Simulation summary

otherwise clean AlN(10-10), reaction H2O(g) + C2H5* → OH* + C2H6(g) (exchange with a surface group; the molecule's H atom bonds to the surface group's C atom, and the rest of the molecule stays on the surface) at a surface Al atom, a neighbouring N bears H, 1.23 nm² cell / r2SCAN+rVV10 / zero-point energy correction to the reaction energy from the separated reactants to the separated products: 0.08 eV
4H-SiC [P6₃mc, No. 186], oxygen–hydrogen defect pair (Oᵢ–Hᵢ), total magnetic moment 1 μB for q = 0 and 0 μB for q = -1, metastable configuration at q = -1 / HSE (remark: one charge is never the lowest (negative U); one charge would lose its carrier to a band) / (-1/0) thermodynamic transition level above the valence band edge: 3.15 eV / (-1/0) thermodynamic transition level below the conduction band edge: -0.01 eV
transition state of the gas-phase protolysis Sc(Me-amd)Cp2 + HI → Sc(Me-amd)CpI + CpH, singlet path; Me-amd: N,N'-dimethylacetamidinate / ωB97X-D3(BJ) / forming H–C bond length: 1.50 Å / Mayer bond order of the forming H-C bond: 0.29
Rh [Fm3̄m, No. 225], step running along the [11̄0] direction on the (110) facet, stepped (3 3 1̄) face without reconstruction, monolayer steps, 5.7 Å terrace width, 11-coordinate Rh atom counting bonds up to 3.20 Å / GGA-PBEsol / outward relaxation perpendicular to the vicinal surface relative to the bulk-terminated position: 0.03 Å / mean bond strain with respect to the bulk crystal: -0.3 % / mean energy of the filled d states (EF set to zero): -2.96 eV
gaseous Ni(CO)(PF3), name: carbonyl(trifluorophosphine)nickel / G0W0@ωB97X-D3(BJ)//ωB97X-D3(BJ) (remark: not checked against measurements) / binding energy of the occupied level numbered 13 from the HOMO, degenerate sets counted once: 19.2 eV / binding energy of the occupied level numbered 14 from the HOMO, degenerate sets counted once: 19.4 eV / binding energy of the occupied level numbered 15 from the HOMO, degenerate sets counted once: 22.5 eV / binding energy of the occupied level numbered 16 from the HOMO, degenerate sets counted once: 35.0 eV / binding energy of the occupied level numbered 17 from the HOMO, degenerate sets counted once: 38.2 eV / binding energy of the occupied level numbered 18 from the HOMO, degenerate sets counted once: 39.7 eV
cubic diamond (C), aluminum–aluminum defect pair (Al_C–Al_C), most stable configuration of each charge state / HSE / ΔEf (q = +1, EF = E_VBM) at a hydrostatic volume change ΔV/V0 = -1.5%: 707 meV / ΔEf (q = +1, EF = E_VBM) at a hydrostatic volume change ΔV/V0 = +1.5%: -694 meV / ΔEf at -2% biaxial strain in the (001) plane, lowest-energy defect orientation, q = +1, EF = E_VBM: 1680 meV / ΔEf at +2% biaxial strain in the (001) plane, lowest-energy defect orientation, q = +1, EF = E_VBM: -1474 meV / change in defect formation energy at -1% strain under uniaxial stress along [110] for charge state +1, most favorable orientation, Fermi level at the VBM: 325 meV / change in defect formation energy at +1% strain under uniaxial stress along [110] for charge state +1, most favorable orientation, Fermi level at the VBM: -515 meV
hydroxylated monoclinic HfO2(001), with 7.6 bridging OH per nm², surface Hf atom (bonded to 7 O; 1.3 Å below the adsorbate-free surface's top heavy atom) beside reacted XeF2 (split into Xe (with no bond to the surface) and 2 × F (on Hf)), coverage 0.95 per nm² / HSE06 ΔSCF on r2SCAN+rVV10 geometries (remark: its lab check passed, but had no case like this; its calibration, in a metal, may not carry over; other products may be lower; less sure for a transition metal in a compound) / Hf 4f7/2 core ionization energy (relative to the vacuum level of the surface with no adsorbate, calibrated using one experimental peak): 21.79 eV
BiSbTe₃ [P2/m, No. 10], carbon interstitial defect (Cᵢ), atomically ordered alloy / HSE (remark: this charge state isn't settled) / shortest C–Sb bond length, q = +4: 2.18 Å / shortest C–Te bond length, q = +3: 2.07 Å / shortest C–Te bond length, q = -2: 2.11 Å
indium zinc oxide (amorphous, 5 In per 1 Zn), O atom (bonded to 2 In and 1 Zn; to 3 In without the defect; 1.69 Å from the defect) at interstitial H (charge -1; as a hydroxyl; nearest metals Zn at 2.2 Å, In at 2.3 Å, In at 2.6 Å, In at 2.8 Å and In at 3.4 Å) / r²SCAN (remark: such values missed their lab check; a learned potential made the glass; it may ionize in a larger cell; metals trap two of the electrons, and in HSE06 such forms are almost never as stable as charge +1) / ¹⁷O quadrupole coupling C_Q (eQV_zz/h): 4.16 MHz / EFG tensor asymmetry: 0.47
α-quartz SiO₂(101̄0) surface with 7.6 vicinal Si-OH groups per nm², etch step (*O)3SiF + HF(g) + HF(g) → (*O)2SiF2 + *OH + HF(g) (HF breaking the Si-O back bond, with a second HF as the proton's relay), simulation cell of 1.31 nm² / RPBE//r2SCAN+rVV10 (remark: not checked against measurements; a better way to the gas may need less; the reference surface relaxed to a lower form) / desorption energy of the gas-phase product: -0.01 eV
H_i near the SiO₂/Si-strained Si₀.₅Ge₀.₅(001) interface, distance to interface 2 = 1.1 Å, in a-SiO₂, CN(Si) = 2 at q = +1, CN(Si) = 1 at q = -1 / r²SCAN (remark: one site in one model; its rebonding leaves an atom further out short of a bond; its depth differs with its charge; the same calculation in HSE06 missed its lab check) / effective U for charge state 0: 0.27 eV
Ge [Fd-3m], ordered alloy with Be on 1 of 16 Ge sites, neutral Ge15Be cell of symmetry R3m, in tension along [111], other stresses relaxed / GGA-PBEsol / true axial stress σt under 15% tensile strain: 13.0 GPa / true axial stress σt under 17.5% tensile strain: 14.2 GPa / true axial stress σt under 20% tensile strain: 14.9 GPa / true axial stress σt under 21.1% tensile strain: 14.9 GPa / true axial stress σt under 22.5% tensile strain: 14.8 GPa / true axial stress σt under 25% tensile strain: 14.4 GPa
indium gallium oxide (amorphous, 1 In per 1 Ga), O atom (bonded to 1 In and 2 Ga; 3.56 Å from the defect) at interstitial H (charge +1; as a hydroxyl; nearest metals Ga at 2.4 Å, Ga at 2.4 Å, In at 2.8 Å, In at 2.9 Å and Ga at 3.0 Å) / r²SCAN (remark: such values missed their lab check; a learned potential made the glass; includes a lasting rearrangement of the glass) / ¹⁷O quadrupole coupling C_Q (eQV_zz/h): 5.65 MHz / EFG tensor asymmetry: 0.28
HfZrO₄ [Pc, No. 7], chromium at the hafnium position (Cr_Hf), polar orthorhombic phase, Hf and Zr in alternate (001) planes, charge -1, spin 3/2, about C1 symmetry, nucleus: O with 1 Cr at 2.05 Å, 1 Zr at 2.12 Å and 1 Hf at 2.13 Å, 2.05 Å from the atom with the most spin / PBEsol on HSE06 geometries (remark: the sign means little, as η is near 1) / CQ(¹⁷O): -2.39 MHz
a-InGaZnO (In:Ga:Zn = 3:1:1), O atom (bonded to 3 In and 1 Ga; 3.20 Å from the defect) at an O vacancy holding two H (charge 0; as two H on metals; the missing O was bonded to 1 In and 2 Ga; nearest metals Ga at 2.0 Å, Ga at 2.2 Å, In at 2.7 Å, In at 3.4 Å and In at 3.6 Å) / r²SCAN (remark: not checked against measurements; a learned potential made the glass; with the core hole its sign may differ) / O 1s XPS binding energy shift (initial-state approximation) referenced to the mean of all O sites in the defect-free film: 0.14 eV / initial-state O 1s core-level shift (CLS) from the same atom's binding energy in the pristine structure: 0.41 eV
indium zinc oxide (amorphous, 2 In per 1 Zn), O atom (bonded to 4 In and 1 Zn at 2.08 to 2.42 Å), pristine, quenched model 5 / r2SCAN with semicore states (remark: such values missed their lab check; a learned potential made the glass) / ¹⁷O quadrupole coupling C_Q (eQV_zz/h): 2.53 MHz